Calculated properties

Calculations on GeI2SeSr4 (P2/m) with DFT (PBEsol) yield an atomic volume of 35 Å^3/atom.

With r2SCAN meta-GGA, we obtain for AlGaS4Sr (P4/nbm) (remark: without LO-TO splitting) an ω_max(Γ) of 488 1/cm.

Calculations on Si3Ti2V (Amm2) ((100) biaxial strain, ε = +0.8%) with r2SCAN meta-GGA (remark: without LO-TO splitting) yield an ω_max(Γ) of 413 1/cm.

Calculations on Ti3Cu2Zn (P4/mmm) (on the lattice of Sc3Cu2Zn) with r2SCAN meta-GGA yield a near-Fermi-level density of states (DOS, window half-width ≈ 0.2 eV) of 0.722 states/eV per atom, a spin polarization P close to the Fermi level of 9.28 % and a maximum local spin moment of 0.830 μB.